Computed values

## zinc-blende GaAs (F-43m), O on As's site, charge 0, spin 1/2, about C3v symmetry, nucleus: As with 4 Ga at 2.45 to 2.46 Å, 10.08 Å from the atom with the most spin, mean of 3 alike
HSE06 results
remark: this charge is never the stable one; the isotropic part lacks core polarization; in a test radical the isotropic part was over 25% off the all-electron value
Fermi contact hyperfine constant of ⁷⁵As: 8.34 MHz
axial component T of the As-75 hyperfine tensor (A∥ = a_iso + 2T): -0.22 MHz